{"compound": "Al(CH3)F2(ads) → AlF2(ads) + CH3(ads) on Mo(321)", "method": "harmonic transition-state theory on rev-vdW-DF2", "remark": "this method missed its lab check on barriers", "log10 of the forward rate constant in s⁻¹ (200 °C)": 12.1, "log10 of the forward rate constant in s⁻¹ (300 °C)": 12.2, "log10 of the forward rate constant in s⁻¹ (400 °C)": 12.3, "log10 of the backward rate constant in s⁻¹ (300 °C, per site at unit coverages)": 6.9, "log10 of the reaction probability per collision from the gas (300 °C)": 0.0}
{"compound": "bond scission of adsorbed Ir(CH2CHCHCH2) that gives Ir(CH2CHCCH2)* and H* on iridium (211)", "method": "harmonic transition-state theory on optB88-vdW//rev-vdW-DF2", "remark": "the same calculation in rev-vdW-DF2 missed its lab check on barriers", "log10 of the forward rate constant in s⁻¹ (200 °C)": 4.7, "log10 of the forward rate constant in s⁻¹ (300 °C)": 6.0, "log10 of the forward rate constant in s⁻¹ (400 °C)": 7.0, "log10 of the backward rate constant in s⁻¹ (300 °C, per site at unit coverages)": 7.2}
{"compound": "reaction Ru(chd)* + O* → Ru* + cyclo[CH(O)CH2CH2CHCHCH]* on Ru(0001)", "system": "chd: 1,3-cyclohexadiene", "method": "harmonic transition-state theory on rev-vdW-DF2", "remark": "this method missed its lab check on barriers", "log10 of the forward rate constant in s⁻¹ (200 °C, per site at unit coverages)": -10.0, "log10 of the forward rate constant in s⁻¹ (300 °C, per site at unit coverages)": -6.2, "log10 of the forward rate constant in s⁻¹ (400 °C, per site at unit coverages)": -3.5, "log10 of the backward rate constant in s⁻¹ (300 °C, per site at unit coverages)": 1.1}
{"compound": "the reaction Al(acac)(CH3)* → Al(CH3)* + acac* on Rh(111)", "system": "acac: acetylacetonate", "method": "harmonic transition-state theory on RPBE//rev-vdW-DF2", "log10 of the forward rate constant in s⁻¹ (200 °C)": 1.1, "log10 of the forward rate constant in s⁻¹ (300 °C)": 3.3, "log10 of the forward rate constant in s⁻¹ (400 °C)": 4.9, "log10 of the backward rate constant in s⁻¹ (300 °C, per site at unit coverages)": 9.8}
{"compound": "the reaction CH3C(CH2)(CH3)N* → CH3C(CH2)CH3* + N* on Mo/Si-terminated tetragonal MoSi2(110)", "method": "harmonic transition-state theory on rev-vdW-DF2", "remark": "this method missed its lab check on barriers", "log10 of the forward rate constant in s⁻¹ (200 °C)": 7.8, "log10 of the forward rate constant in s⁻¹ (300 °C)": 8.8, "log10 of the forward rate constant in s⁻¹ (400 °C)": 9.5, "log10 of the backward rate constant in s⁻¹ (300 °C, per site at unit coverages)": 5.7}
{"compound": "reaction Sc(N(CH3)2)2* → Sc(N(CH3)2)* + N(CH3)2* on Al/Sc-terminated Al3Sc(111)", "method": "harmonic transition-state theory on rev-vdW-DF2", "remark": "this method missed its lab check on barriers", "log10 of the forward rate constant in s⁻¹ (200 °C)": 2.8, "log10 of the forward rate constant in s⁻¹ (300 °C)": 4.8, "log10 of the forward rate constant in s⁻¹ (400 °C)": 6.1, "log10 of the backward rate constant in s⁻¹ (300 °C, per site at unit coverages)": 10.5}
{"compound": "bond scission of adsorbed C2H2 that gives CHC* and H* on copper (111)", "method": "harmonic transition-state theory on r²SCAN+rVV10//rev-vdW-DF2", "remark": "the same calculation in rev-vdW-DF2 missed its lab check on barriers", "log10 of the forward rate constant in s⁻¹ (200 °C)": -2.7, "log10 of the forward rate constant in s⁻¹ (300 °C)": 0.2, "log10 of the forward rate constant in s⁻¹ (400 °C)": 2.2, "log10 of the backward rate constant in s⁻¹ (300 °C, per site at unit coverages)": 3.4, "log10 of the reaction probability per collision from the gas (300 °C)": -0.4}
{"compound": "SiF3CH3* decomposition to CH3* + SiF3* on an Si-terminated MnP-type RhSi(011) slab with axes labelled so that b < a < c", "method": "harmonic transition-state theory on r²SCAN+rVV10//rev-vdW-DF2", "remark": "the same calculation in rev-vdW-DF2 missed its lab check on barriers", "log10 of the forward rate constant in s⁻¹ (200 °C)": -4.2, "log10 of the forward rate constant in s⁻¹ (300 °C)": -1.5, "log10 of the forward rate constant in s⁻¹ (400 °C)": 0.5, "log10 of the backward rate constant in s⁻¹ (300 °C, per site at unit coverages)": -9.2, "log10 of the reaction probability per collision from the gas (300 °C)": -13.8}
{"compound": "reaction cyclo[CH2CH2CH2CHCHCH]* → chd* + H* on Si-terminated tetragonal WSi2(112)", "system": "chd: 1,3-cyclohexadiene", "method": "harmonic transition-state theory on RPBE//rev-vdW-DF2", "remark": "the barrier may be too low, as DFT didn't follow the whole path", "log10 of the forward rate constant in s⁻¹ (200 °C)": 4.6, "log10 of the forward rate constant in s⁻¹ (300 °C)": 5.9, "log10 of the forward rate constant in s⁻¹ (400 °C)": 6.9, "log10 of the backward rate constant in s⁻¹ (300 °C, per site at unit coverages)": 3.6}
{"compound": "the reaction Al(CH3CH(CH2)CH3)(acac)* → Al(acac)* + CH3CH(CH2)CH3* on Al/Rh-terminated RhAl(110)", "system": "acac: acetylacetonate", "method": "harmonic transition-state theory on r²SCAN+rVV10//rev-vdW-DF2", "remark": "the same calculation in rev-vdW-DF2 missed its lab check on barriers", "log10 of the forward rate constant in s⁻¹ (200 °C)": 4.3, "log10 of the forward rate constant in s⁻¹ (300 °C)": 6.1, "log10 of the forward rate constant in s⁻¹ (400 °C)": 7.5, "log10 of the backward rate constant in s⁻¹ (300 °C, per site at unit coverages)": 6.6}
{"compound": "reaction Ti(CH3)Cp2* → TiCp2* + CH3* on Al-terminated Al3Ti(110)", "method": "harmonic transition-state theory on rev-vdW-DF2", "remark": "this method missed its lab check on barriers; only an estimate, as no saddle converged", "log10 of the forward rate constant in s⁻¹ (200 °C)": 10.3, "log10 of the forward rate constant in s⁻¹ (300 °C)": 10.8, "log10 of the forward rate constant in s⁻¹ (400 °C)": 11.1}
{"compound": "Ti(NH)I2(ads) → TiI2(ads) + NH(ads) on mixed-terminated (N/Ti) TiN(100)", "method": "harmonic transition-state theory on RPBE//rev-vdW-DF2", "remark": "the saddle has no imaginary mode on a rigid slab", "log10 of the forward rate constant in s⁻¹ (200 °C)": -12.8, "log10 of the forward rate constant in s⁻¹ (300 °C)": -8.3, "log10 of the forward rate constant in s⁻¹ (400 °C)": -5.2, "log10 of the backward rate constant in s⁻¹ (300 °C, per site at unit coverages)": 8.0}